According to RPBE on r2SCAN geometries, solute Na atoms in Re in P63/mmc (remark: the same calculation in r2SCAN missed its lab check on differences between solutes) has an equilibrium activation energy for diffusion by the vacancy mechanism, relative to its most stable site of 4.18 eV.